Computed values

At the r2SCAN meta-GGA level, brittle cleavage along a (101̄0) sheet of Al solutes occupying Ta lattice sites in tantalum(III) nitride (P6̄m2, no. 187) (WC-type structure, 2.95 Al per nm² or 1 per 4 primitive cells of the plane, neutral cell, cut between atomic planes 1.70 Å apart, with N outermost on one side and Ta on the other) (remark: not checked against measurements; r2SCAN probably overstates the clean faces' magnetism; the clean faces are a reconstruction, which may need heat to form) shows a change in relaxed work of separation per Al atom (bulk-to-surface segregation energy, negative if embrittling) of -1.44 eV, a relative change in relaxed cleavage energy compared with the pristine crystal of -16.4 % and an ideal work of separation to form two relaxed surfaces of 3.49 J/m^2. At the PBEsol on rescaled r2SCAN geometries level, brittle cleavage along a (111) sheet of Al solutes occupying Cu lattice sites in copper (Fm3̄m, no. 225) (18.09 Al per nm² or 1 per primitive cell of the plane, neutral cell, cut between atomic planes 2.06 Å apart) (remark: the same calculation in r2SCAN missed its lab check) shows a change in relaxed work of separation per Al atom (bulk-to-surface segregation energy, negative if embrittling) of -0.22 eV and a relative change in relaxed cleavage energy compared with the pristine crystal of -19.1 %.